Relaxed structures from a DFT study of interstitial H near the interface of SiO2 on Si0.5Ge0.5(001) strained to Si

They can include metastable forms and reference structures, such as a clean host or a free molecule. Learned potentials proposed many of the starting structures, and made any amorphous part.

A periodic cell (Ge44H7O69Si89, net moment 1 μB), relaxed in r2SCAN:
209
Lattice="10.8886 0 0 0 10.8886 0 0.5626 0.159 30.5215" pbc="T T T"
O 2.853 8.16 0.123
O 8.37 2.668 0.251
Si 4.392 4.145 0.642
Si 1.681 7.088 0.588
Si 3.924 9.32 0.628
Si 1.311 1.248 0.713
Si 7.277 1.544 0.773
Si 9.435 3.786 0.844
Si 7.492 7.353 0.766
Si 9.13 9.104 0.755
Si 2.791 5.399 1.869
Ge 5.612 8.236 1.946
Si 8.305 5.499 2
Ge 0.133 8.235 1.968
Si 2.804 10.881 2.002
Ge 5.716 2.801 2.058
Si 8.275 10.824 2.123
Ge 0.1 2.642 2.179
Ge 4.198 6.77 3.311
Ge 4.209 1.391 3.366
Si 1.529 4.09 3.401
Ge 9.706 6.796 3.435
Si 1.486 9.559 3.433
Si 7.018 4.166 3.48
Si 6.874 9.559 3.489
Ge 9.616 1.272 3.565
Si 2.873 8.184 4.747
Si 2.885 2.775 4.795
Ge 5.555 5.442 4.836
Si 8.303 8.202 4.799
Si 8.32 2.775 4.862
Ge 0.17 5.404 4.858
Ge 0.146 10.817 4.934
Ge 5.529 10.904 4.876
Ge 1.551 1.391 6.234
Si 4.194 4.092 6.242
Ge 1.571 6.825 6.22
Ge 6.976 6.832 6.23
Si 4.154 9.515 6.224
Ge 6.964 1.402 6.252
Si 9.665 4.073 6.266
Si 9.611 9.493 6.277
Si 2.872 5.431 7.643
Si 8.303 5.416 7.622
Ge 0.154 8.184 7.645
Ge 5.579 8.225 7.638
Si 2.844 10.861 7.632
Si 8.291 10.875 7.644
Ge 0.163 2.755 7.673
Ge 5.59 2.787 7.66
Ge 4.186 1.369 9.019
Ge 9.652 6.778 9.034
Ge 9.633 1.359 9.073
Si 1.557 4.094 9.059
Si 6.995 4.106 9.065
Ge 4.203 6.821 9.068
Si 1.519 9.541 9.054
Si 6.956 9.56 9.055
Si 2.899 2.764 10.447
Si 8.31 8.189 10.393
Ge 5.564 10.902 10.446
Si 8.314 2.773 10.48
Ge 5.617 5.432 10.472
Ge 11.045 5.396 10.456
Si 2.863 8.23 10.459
Ge 11.035 10.855 10.481
Ge 1.554 6.791 11.849
Si 9.607 9.492 11.82
Ge 1.578 1.373 11.853
Ge 6.928 1.411 11.88
Si 4.232 4.088 11.864
Si 9.676 4.083 11.887
Ge 7.028 6.826 11.867
Si 4.171 9.599 11.856
Si 2.921 5.42 13.248
Ge 10.972 8.135 13.209
Ge 5.604 8.272 13.184
Si 8.244 10.819 13.175
Ge 11.093 2.753 13.263
Si 8.364 5.435 13.285
Si 2.878 10.916 13.326
Ge 5.576 2.82 13.369
Ge 9.63 1.264 14.505
Si 1.463 9.475 14.547
Ge 4.277 6.874 14.606
Si 1.615 4.096 14.666
Si 7.051 4.158 14.734
Si 6.934 9.554 14.664
Ge 4.167 1.456 14.839
Ge 9.667 6.792 14.778
Si 2.806 8.193 15.937
Si 10.949 10.734 15.871
Si 8.406 2.682 15.962
Ge 11.169 5.399 16.119
Ge 5.829 5.712 16.083
Si 8.291 8.265 16.078
Ge 5.658 10.942 16.139
Si 3.024 3.052 16.265
O 1.106 0.886 16.599
Si 10.104 3.618 17.26
Si 3.98 9.671 17.276
Si 7.346 1.189 17.409
Si 4.257 4.665 17.381
Si 1.87 6.624 17.404
Si 9.449 9.775 17.384
Si 0.817 2.001 17.736
O 2.304 2.674 17.755
Ge 6.993 7.134 17.754
O 3.192 5.799 18.047
O 8.419 10.946 17.952
H 3.127 10.564 18.109
H 9.673 3.992 18.62
O 6.792 2.024 18.709
O 5.045 4.068 18.687
O 1.153 7.251 18.736
Si 5.399 8.602 18.701
O 10.001 8.974 18.724
O 11.238 1.188 19.063
Si 6.338 3.412 19.396
Si 10.657 7.678 19.448
O 7.579 4.465 19.48
O 9.632 6.407 19.458
H 3.99 6.818 19.473
Si 8.056 6.018 19.667
O 5.951 9.724 19.755
O 4.554 7.496 19.932
Si 10.916 1.179 20.638
O 5.847 3.074 20.887
O 9.319 1.093 20.98
O 11.054 8.099 20.962
O 0.642 2.537 21.234
Si 5.642 10.347 21.221
O 4.675 0.739 21.279
O 7.806 6.339 21.262
O 0.708 10.729 21.267
O 3.253 2.903 21.514
Si 4.724 2.301 21.738
Si 4.484 7.607 21.655
O 1.567 4.881 21.948
Si 10.949 9.394 21.922
O 7.041 10.771 21.866
O 2.976 7.176 21.963
O 4.867 9.125 21.988
Si 8.596 0.191 22.128
Si 1.782 3.26 22.103
O 9.372 9.662 22.197
O 5.509 6.594 22.323
Si 7.019 6.081 22.659
Si 2.289 5.995 22.86
O 6.982 4.524 23.111
O 5.218 2.488 23.271
O 0.82 9.111 23.313
O 8.719 0.955 23.534
O 1.574 2.736 23.611
O 3.489 5.232 23.623
O 7.592 6.955 23.893
O 1.323 6.637 23.966
Si 6.211 3.476 24.098
H 2.019 3.159 24.354
Si 0.622 8.005 24.476
O 9.956 7.693 24.661
O 7.224 2.558 24.948
Si 8.103 1.199 25.003
O 5.352 4.347 25.155
Si 3.933 5.104 25.169
Si 8.534 7.2 25.199
O 7.196 10.798 25.422
O 2.757 4.197 25.821
O 4.064 6.572 25.812
O 1.254 8.522 25.849
O 9.348 1.432 26.003
O 8.7 5.801 26.009
O 7.956 8.365 26.17
O 5.437 8.835 26.207
H 2.743 10.528 26.256
Si 6.883 9.557 26.431
O 0.773 2.684 26.671
Si 4.547 7.665 26.916
Si 2.095 9.396 26.929
Si 10.166 2.23 27.145
Si 2.049 3.56 27.136
O 9.357 3.604 27.47
Si 8.975 5.185 27.49
O 3.238 8.392 27.532
O 3.144 2.615 27.846
O 5.296 4.171 27.915
O 6.924 10.178 27.928
O 5.419 6.848 28.015
O 1.646 4.78 28.098
O 1.094 9.961 28.063
O 5.41 1.466 28.246
O 10.205 6.029 28.156
O 7.613 5.363 28.335
O 10.345 1.181 28.368
Si 4.594 2.832 28.529
Si 6.029 5.46 28.605
Si 6.169 0.24 29.007
Si 0.587 5.542 29.055
Si 11.017 10.768 29.087
O 9.908 9.748 29.691
O 1.399 6.739 29.775
O 5.095 10.221 29.811
H 7.753 7.285 29.855
O 7.255 0.921 29.979
O 4.448 3.134 30.111
O 10.893 4.479 30.107
H 2.442 2.303 30.229
O 5.753 5.394 30.203
O 0.95 0.347 30.387

A periodic cell (Ge44H7O69Si89, net moment 1 μB), relaxed in r2SCAN:
209
Lattice="10.8886 0 0 0 10.8886 0 0.5626 0.159 30.5215" pbc="T T T"
O 2.88 8.149 0.157
O 8.385 2.661 0.258
Si 4.384 4.09 0.644
Si 1.722 7.067 0.614
Si 3.955 9.305 0.645
Si 1.321 1.191 0.694
Si 9.15 9.05 0.748
Si 7.3 1.523 0.763
Si 7.495 7.32 0.759
Si 9.456 3.752 0.888
Si 2.801 5.361 1.873
Ge 5.719 2.759 2.049
Si 8.302 5.475 2
Ge 0.143 8.2 1.973
Ge 5.625 8.203 1.95
Si 2.825 10.869 2.006
Si 8.29 10.791 2.097
Ge 0.108 2.574 2.186
Ge 4.194 6.744 3.299
Ge 4.213 1.376 3.366
Si 1.518 4.06 3.385
Ge 9.698 6.777 3.428
Si 1.481 9.547 3.419
Si 7 4.146 3.463
Si 6.877 9.547 3.468
Ge 9.604 1.232 3.562
Si 2.862 8.164 4.721
Si 2.876 2.761 4.779
Si 8.305 2.753 4.835
Ge 0.156 5.379 4.835
Ge 5.539 5.424 4.821
Si 8.295 8.192 4.778
Ge 0.135 10.791 4.925
Ge 5.527 10.886 4.858
Ge 1.525 1.387 6.201
Ge 6.941 1.399 6.229
Si 4.17 4.087 6.224
Si 9.638 4.065 6.232
Ge 1.543 6.816 6.189
Ge 6.945 6.837 6.191
Si 4.137 9.505 6.188
Si 9.589 9.483 6.261
Ge 11.022 2.75 7.637
Ge 5.559 2.778 7.634
Si 2.841 5.433 7.618
Si 8.269 5.424 7.57
Ge 5.551 8.221 7.608
Ge 11.012 8.168 7.618
Si 2.82 10.854 7.581
Si 8.265 10.876 7.621
Ge 4.147 1.356 8.971
Ge 9.599 1.372 9.035
Si 1.51 4.097 9.021
Si 6.948 4.136 9.008
Ge 4.164 6.832 9.029
Ge 9.603 6.776 8.99
Si 1.485 9.547 8.999
Si 6.915 9.567 9.021
Si 2.852 2.748 10.389
Si 8.269 2.811 10.41
Ge 10.979 5.4 10.406
Ge 5.566 5.45 10.431
Si 2.81 8.236 10.415
Si 8.269 8.193 10.353
Ge 5.513 10.908 10.413
Ge 11.008 10.87 10.421
Si 9.581 9.517 11.749
Ge 1.519 1.392 11.815
Ge 6.86 1.484 11.786
Si 4.172 4.085 11.791
Si 9.616 4.098 11.85
Ge 1.46 6.817 11.784
Ge 6.953 6.864 11.825
Si 4.12 9.598 11.822
Si 8.217 10.914 13.022
Si 2.811 5.404 13.135
Ge 11.026 2.761 13.228
Si 8.286 5.464 13.231
Ge 10.913 8.162 13.184
Ge 5.529 8.281 13.175
Ge 5.502 2.837 13.32
Si 2.817 10.929 13.284
Ge 9.568 1.279 14.46
Ge 4.148 6.805 14.483
Si 1.424 9.488 14.532
Si 6.892 9.724 14.487
Si 1.517 4.13 14.62
Si 6.97 4.188 14.677
Ge 9.55 6.84 14.717
Ge 4.084 1.474 14.782
Si 10.878 10.74 15.842
Si 8.338 2.716 15.9
Si 2.792 8.17 15.882
Si 8.155 8.403 15.903
Ge 5.672 5.699 16.015
Ge 5.612 0.132 16.066
Ge 11.058 5.461 16.054
Si 2.943 3.059 16.203
O 1.015 0.896 16.582
Si 4.478 9.217 17.065
Si 10.023 3.662 17.201
Ge 6.35 7.677 17.23
Si 9.335 9.797 17.323
Si 7.278 1.269 17.381
Si 4.147 4.648 17.375
Si 1.772 6.649 17.357
Si 0.731 2.03 17.705
O 2.22 2.69 17.688
O 8.348 0.116 17.88
O 2.984 5.688 17.911
H 3.955 9.544 18.416
H 9.567 4.028 18.582
O 0.997 7.268 18.648
O 9.853 8.97 18.644
O 6.803 2.156 18.671
O 4.914 4.02 18.666
O 11.142 1.247 19.037
Si 6.253 3.502 19.4
Si 10.524 7.699 19.404
O 7.36 4.702 19.461
O 9.466 6.462 19.455
Si 6.437 8.18 19.517
O 6.071 9.779 19.779
O 5.216 7.316 20.197
Si 8.694 5.256 20.271
H 7.675 7.969 20.288
Si 10.921 1.257 20.635
O 5.841 3.093 20.899
O 10.969 8.165 20.89
O 9.342 1.23 21.047
O 0.72 2.609 21.156
O 0.687 10.779 21.23
O 4.68 0.711 21.26
Si 5.717 10.362 21.259
O 3.293 2.88 21.599
O 8.19 5.91 21.681
Si 4.759 2.257 21.763
Si 4.833 7.538 21.757
O 1.694 4.952 21.893
Si 10.911 9.444 21.875
O 7.056 10.964 21.917
O 3.277 7.164 21.986
Si 1.817 3.327 22.088
O 5.115 9.106 22.113
Si 8.614 0.306 22.175
O 9.349 9.753 22.185
O 5.773 6.565 22.634
Si 2.471 6.034 22.813
Si 7.214 5.919 22.968
O 5.287 2.367 23.292
O 0.777 9.125 23.256
O 7.056 4.389 23.468
O 8.776 1.019 23.611
O 1.47 2.844 23.587
O 3.566 5.168 23.636
O 1.487 6.708 23.894
O 7.825 6.878 24.113
Si 6.18 3.294 24.274
H 1.864 3.279 24.351
Si 0.779 8.047 24.454
O 10.184 7.662 24.916
Si 8.15 1.097 25.091
O 7.123 2.341 25.169
Si 3.918 5.026 25.195
O 5.222 4.097 25.296
Si 8.756 7.128 25.398
O 7.378 10.595 25.437
O 1.553 8.668 25.711
O 2.639 4.246 25.823
O 4.149 6.475 25.855
O 9.376 1.371 26.103
O 8.882 5.686 26.135
O 5.582 8.704 26.215
O 8.123 8.242 26.4
Si 7.015 9.424 26.498
H 2.963 10.615 26.489
O 0.799 2.62 26.717
Si 4.646 7.58 26.931
Si 2.268 9.411 26.955
Si 2.061 3.525 27.147
Si 10.215 2.153 27.229
O 9.429 3.514 27.642
Si 9.06 5.094 27.624
O 3.358 8.345 27.551
O 3.214 2.596 27.78
O 5.389 4.117 27.965
O 6.964 10.126 27.962
O 5.498 6.787 28.064
O 1.163 9.851 28.063
O 1.691 4.694 28.186
O 5.434 1.418 28.258
O 10.256 5.974 28.298
O 10.437 1.094 28.436
O 7.686 5.299 28.437
Si 4.633 2.793 28.522
Si 6.097 5.406 28.66
Si 6.202 0.202 29.011
Si 0.664 5.489 29.137
Si 11.097 10.652 29.096
O 9.963 9.649 29.684
O 1.479 6.714 29.794
H 7.743 7.276 29.849
O 5.129 10.2 29.836
O 7.29 0.899 29.972
O 4.423 3.096 30.105
H 2.391 2.247 30.175
O 11.002 4.453 30.231
O 5.78 5.346 30.253
O 1.024 0.2 30.42

A periodic cell (Ge44H7O69Si89, charge +1), relaxed in r2SCAN:
209
Lattice="10.8886 0 0 0 10.8886 0 0.5626 0.159 30.5215" pbc="T T T"
O 2.879 8.171 0.156
O 8.38 2.683 0.269
Si 1.722 7.089 0.613
Si 3.952 9.328 0.647
Si 1.324 1.207 0.698
Si 4.384 4.099 0.654
Si 7.3 1.541 0.774
Si 7.493 7.337 0.768
Si 9.149 9.061 0.758
Si 9.446 3.778 0.899
Si 2.802 5.382 1.872
Si 8.294 5.494 2.015
Ge 0.144 8.214 1.978
Ge 5.624 8.226 1.95
Si 2.826 10.888 2.012
Ge 5.715 2.769 2.059
Si 8.295 10.808 2.102
Ge 0.113 2.601 2.181
Ge 4.194 6.766 3.296
Ge 4.213 1.39 3.376
Si 1.521 4.081 3.385
Ge 9.699 6.794 3.434
Si 1.481 9.565 3.42
Si 6.993 4.163 3.469
Si 6.879 9.566 3.47
Ge 9.611 1.255 3.557
Si 2.864 8.184 4.719
Si 2.878 2.781 4.78
Si 8.308 2.772 4.831
Ge 0.159 5.397 4.837
Ge 5.535 5.445 4.82
Si 8.298 8.212 4.78
Ge 0.136 10.812 4.924
Ge 5.531 10.903 4.862
Ge 1.527 1.406 6.199
Ge 6.947 1.419 6.227
Si 4.171 4.109 6.224
Si 9.64 4.083 6.23
Ge 1.547 6.836 6.186
Ge 6.945 6.854 6.186
Si 4.14 9.522 6.187
Si 9.592 9.505 6.261
Ge 5.566 2.801 7.628
Ge 11.024 2.768 7.632
Si 8.269 5.442 7.563
Si 2.843 5.454 7.616
Ge 5.554 8.238 7.604
Ge 11.019 8.19 7.613
Si 2.823 10.873 7.577
Si 8.269 10.898 7.619
Ge 4.151 1.379 8.959
Ge 9.605 1.392 9.033
Si 1.512 4.117 9.014
Si 6.953 4.157 9.007
Ge 9.603 6.797 8.976
Ge 4.168 6.852 9.026
Si 1.492 9.566 8.997
Si 6.919 9.585 9.013
Si 8.275 8.214 10.341
Si 2.857 2.768 10.376
Si 8.276 2.831 10.407
Ge 10.977 5.42 10.391
Ge 5.569 5.472 10.427
Si 2.818 8.257 10.414
Ge 5.514 10.925 10.399
Ge 11.016 10.891 10.417
Si 9.589 9.534 11.739
Ge 1.532 1.412 11.806
Ge 6.864 1.493 11.77
Si 4.175 4.103 11.78
Si 9.629 4.119 11.843
Ge 1.456 6.834 11.768
Ge 6.961 6.889 11.814
Si 4.128 9.624 11.819
Si 8.229 10.934 13.009
Si 2.795 5.411 13.114
Ge 11.041 2.778 13.22
Si 8.298 5.493 13.214
Ge 10.923 8.185 13.176
Ge 5.547 8.313 13.168
Ge 5.503 2.841 13.299
Si 2.825 10.953 13.282
Ge 9.585 1.29 14.444
Ge 4.125 6.837 14.431
Si 1.423 9.52 14.529
Si 6.913 9.757 14.49
Si 1.528 4.137 14.623
Si 6.991 4.183 14.628
Ge 9.572 6.854 14.709
Ge 4.091 1.496 14.785
Si 8.376 2.746 15.87
Ge 5.62 5.648 15.915
Si 2.784 8.187 15.865
Si 8.212 8.446 15.902
Si 10.882 10.767 15.852
Ge 5.654 0.194 16.073
Ge 11.067 5.465 16.051
Si 2.938 3.058 16.224
O 1.003 0.935 16.595
Ge 6.33 7.642 17.045
Si 4.496 9.255 17
Si 10.022 3.687 17.225
Si 1.779 6.663 17.335
Si 7.325 1.343 17.383
Si 4.142 4.662 17.367
Si 9.347 9.844 17.366
Si 0.728 2.047 17.744
O 2.22 2.704 17.718
O 8.365 0.173 17.91
O 3 5.722 17.905
H 4.088 9.479 18.424
H 9.466 4.097 18.533
O 1.007 7.302 18.623
O 6.888 2.284 18.66
O 4.956 4.114 18.671
O 9.844 9.01 18.701
O 11.169 1.225 19.068
Si 6.065 8.116 19.269
Si 6.28 3.583 19.412
Si 10.59 7.766 19.43
O 7.368 4.828 19.531
O 9.533 6.504 19.554
O 6.28 9.618 19.848
H 7.343 7.318 20.112
O 4.916 7.369 20.116
Si 8.172 6.02 20.252
Si 10.956 1.242 20.668
O 5.868 3.14 20.896
O 11.077 8.196 20.903
O 4.824 0.693 21.132
O 9.377 1.184 21.077
O 0.73 2.608 21.178
Si 5.805 10.309 21.274
O 0.757 10.793 21.295
O 3.322 2.793 21.546
Si 4.809 2.223 21.714
Si 4.727 7.554 21.735
O 8.262 5.875 21.842
O 1.753 4.901 21.921
Si 11.002 9.444 21.932
O 7.123 10.87 21.979
Si 1.873 3.276 22.096
O 3.205 7.19 22.076
O 5.077 9.103 22.087
Si 8.68 0.26 22.224
O 9.428 9.713 22.222
O 5.781 6.554 22.428
Si 2.453 5.998 22.878
Si 7.136 5.915 23.035
O 5.312 2.284 23.251
O 0.855 9.082 23.308
O 6.936 4.394 23.497
O 8.83 0.985 23.647
O 1.581 2.766 23.594
O 3.607 5.187 23.67
O 1.424 6.622 23.943
O 7.617 6.887 24.215
Si 6.133 3.227 24.285
H 1.893 3.242 24.372
Si 0.711 7.973 24.48
O 10.056 7.634 24.751
Si 8.168 1.075 25.116
O 7.134 2.315 25.148
Si 3.913 4.99 25.239
O 5.135 3.951 25.32
Si 8.686 7.125 25.409
O 7.385 10.578 25.444
O 2.584 4.28 25.833
O 1.383 8.515 25.825
O 4.227 6.425 25.89
O 9.373 1.364 26.142
O 8.871 5.684 26.125
O 5.589 8.699 26.238
H 2.864 10.505 26.336
O 8.137 8.249 26.441
Si 7.017 9.427 26.529
O 0.793 2.624 26.739
Si 2.205 9.347 26.948
Si 4.659 7.572 26.958
Si 2.051 3.534 27.169
Si 10.212 2.158 27.262
O 3.339 8.317 27.526
Si 9.066 5.106 27.624
O 9.421 3.522 27.651
O 3.235 2.618 27.759
O 5.402 4.151 27.973
O 6.965 10.146 27.977
O 5.504 6.817 28.118
O 1.182 9.873 28.091
O 1.7 4.689 28.226
O 5.449 1.447 28.257
O 10.277 5.989 28.262
O 7.699 5.33 28.442
O 10.441 1.106 28.468
Si 4.643 2.82 28.52
Si 6.113 5.428 28.689
Si 6.201 0.228 29.023
Si 0.663 5.513 29.142
Si 11.1 10.66 29.122
O 9.965 9.65 29.691
O 1.477 6.743 29.79
O 5.118 10.229 29.837
H 7.75 7.29 29.857
O 7.291 0.917 29.985
O 4.418 3.12 30.101
H 2.389 2.241 30.156
O 10.97 4.499 30.236
O 5.809 5.348 30.281
O 1.017 0.203 30.452

A periodic cell (Ge44H7O69Si89, charge -1), relaxed in r2SCAN:
209
Lattice="10.8886 0 0 0 10.8886 0 0.5626 0.159 30.5215" pbc="T T T"
O 2.863 8.152 0.133
O 8.375 2.661 0.252
Si 4.401 4.136 0.63
Si 1.692 7.076 0.586
Si 3.936 9.313 0.623
Si 1.315 1.234 0.707
Si 9.14 9.096 0.746
Si 7.281 1.533 0.763
Si 9.442 3.776 0.843
Si 7.5 7.343 0.76
Si 2.801 5.386 1.866
Ge 5.619 8.223 1.943
Si 8.309 5.49 1.999
Ge 0.139 8.222 1.964
Si 2.81 10.871 2.001
Ge 5.72 2.79 2.051
Si 8.279 10.814 2.118
Ge 0.101 2.625 2.177
Ge 4.203 6.758 3.308
Ge 4.215 1.381 3.361
Si 1.531 4.077 3.394
Ge 9.711 6.786 3.431
Si 1.489 9.547 3.431
Si 7.017 4.153 3.477
Si 6.877 9.548 3.486
Ge 9.617 1.258 3.564
Si 2.874 8.17 4.746
Si 2.885 2.76 4.789
Ge 5.553 5.429 4.836
Si 8.304 8.188 4.797
Si 8.319 2.76 4.861
Ge 0.172 5.391 4.854
Ge 0.145 10.803 4.933
Ge 5.531 10.894 4.875
Ge 1.548 1.379 6.228
Si 4.189 4.079 6.24
Ge 1.567 6.813 6.22
Ge 6.972 6.822 6.227
Si 4.154 9.506 6.223
Ge 6.959 1.393 6.255
Si 9.664 4.063 6.262
Si 9.608 9.481 6.277
Si 2.868 5.418 7.649
Si 8.301 5.407 7.624
Ge 0.145 8.166 7.648
Ge 5.576 8.211 7.64
Si 2.839 10.851 7.632
Ge 0.158 2.739 7.671
Ge 5.577 2.772 7.664
Si 8.287 10.863 7.652
Ge 4.179 1.352 9.027
Ge 9.646 6.766 9.042
Ge 9.632 1.347 9.074
Si 1.545 4.078 9.062
Si 6.979 4.099 9.062
Ge 4.204 6.805 9.066
Si 1.507 9.529 9.051
Si 6.946 9.548 9.064
Si 8.299 8.172 10.409
Si 2.886 2.743 10.457
Si 8.293 2.754 10.473
Ge 5.611 5.428 10.484
Ge 11.029 5.379 10.462
Si 2.852 8.209 10.453
Ge 11.023 10.842 10.487
Ge 5.55 10.889 10.465
Ge 1.539 6.781 11.847
Si 9.594 9.484 11.834
Ge 1.558 1.355 11.867
Ge 6.916 1.401 11.89
Si 4.231 4.071 11.868
Si 9.64 4.071 11.883
Ge 7.006 6.829 11.895
Si 4.165 9.562 11.869
Si 2.922 5.421 13.246
Ge 10.954 8.107 13.218
Ge 5.588 8.262 13.236
Si 8.218 10.804 13.2
Ge 11.038 2.724 13.252
Si 8.336 5.421 13.311
Si 2.861 10.877 13.335
Ge 5.566 2.798 13.383
Ge 9.591 1.26 14.529
Si 1.563 4.09 14.6
Ge 4.282 6.84 14.645
Si 1.454 9.422 14.569
Si 6.905 9.569 14.724
Ge 4.177 1.386 14.819
Si 7.017 4.153 14.77
Ge 9.633 6.795 14.789
Si 10.916 10.7 15.865
Si 8.367 2.67 16.002
Si 2.825 8.164 15.984
Si 2.987 3.004 16.126
Ge 11.156 5.397 16.079
Si 8.238 8.236 16.127
Ge 5.809 5.693 16.166
Ge 5.646 10.962 16.243
O 1.105 0.82 16.576
Si 10.123 3.604 17.213
Si 4.219 4.509 17.332
Si 1.875 6.555 17.407
Si 4.01 9.613 17.355
Si 9.414 9.773 17.395
Si 7.326 1.268 17.568
O 2.299 2.651 17.631
Si 0.82 1.978 17.677
Ge 6.967 7.118 17.834
O 3.084 5.575 17.927
O 8.412 10.958 17.952
H 3.075 10.521 18.077
O 4.975 3.554 18.384
H 9.821 4.009 18.592
O 1.149 7.216 18.706
O 10.032 8.981 18.698
O 6.908 2.131 18.836
Si 5.355 8.546 18.891
O 0.365 1.213 19.032
Si 6.295 3.675 19.44
O 7.881 4.33 19.415
Si 10.673 7.678 19.438
O 9.645 6.43 19.463
Si 8.089 5.919 19.671
O 5.966 9.835 19.738
H 5.816 5.124 19.762
O 4.678 7.579 20.032
Si 10.95 1.246 20.614
O 5.885 3.065 20.908
O 11.1 8.151 20.93
O 9.365 1.175 20.982
O 0.682 2.621 21.162
Si 5.665 10.401 21.233
O 4.647 0.757 21.319
O 7.833 6.281 21.259
O 0.737 10.794 21.253
O 3.275 2.952 21.515
Si 4.583 7.668 21.644
Si 4.745 2.328 21.726
O 1.625 4.974 21.892
Si 10.969 9.45 21.88
O 7.066 10.892 21.852
O 3.063 7.29 22.049
Si 8.621 0.256 22.097
Si 1.806 3.35 22.051
O 4.995 9.18 22.079
O 9.386 9.716 22.131
O 5.55 6.644 22.428
Si 7.042 6.075 22.654
Si 2.349 6.072 22.829
O 7.007 4.527 23.15
O 5.2 2.505 23.289
O 0.804 9.162 23.292
O 8.772 0.961 23.544
O 1.521 2.846 23.562
O 3.488 5.239 23.626
O 1.342 6.673 23.94
O 7.701 6.939 23.872
Si 6.21 3.475 24.095
H 2.012 3.233 24.293
Si 0.668 8.048 24.448
O 10.019 7.74 24.752
Si 8.114 1.198 24.987
O 7.218 2.543 24.956
O 5.361 4.346 25.176
Si 3.946 5.107 25.155
Si 8.585 7.199 25.194
O 7.221 10.785 25.418
O 2.772 4.2 25.828
O 4.064 6.563 25.837
O 1.356 8.588 25.796
O 9.339 1.429 26.023
O 8.744 5.8 26.018
O 7.958 8.338 26.179
O 5.445 8.834 26.212
H 2.817 10.584 26.345
Si 6.9 9.543 26.413
O 0.785 2.67 26.669
Si 4.559 7.661 26.916
Si 2.146 9.419 26.93
Si 10.176 2.225 27.142
Si 2.06 3.552 27.119
O 9.386 3.604 27.496
Si 8.993 5.183 27.491
O 3.263 8.397 27.557
O 3.149 2.608 27.85
O 5.311 4.162 27.925
O 6.936 10.166 27.92
O 5.432 6.846 28.026
O 1.648 4.76 28.103
O 1.103 9.941 28.06
O 5.417 1.456 28.25
O 10.209 6.028 28.189
O 7.628 5.355 28.339
O 10.366 1.179 28.376
Si 4.601 2.824 28.521
Si 6.043 5.456 28.598
Si 6.182 0.227 28.991
Si 0.601 5.528 29.057
Si 11.032 10.757 29.074
O 9.919 9.742 29.69
O 1.418 6.724 29.778
O 5.111 10.214 29.814
H 7.762 7.273 29.851
O 7.265 0.906 29.975
O 4.453 3.122 30.11
O 10.92 4.473 30.13
H 2.447 2.298 30.232
O 5.768 5.385 30.203
O 0.966 0.323 30.386
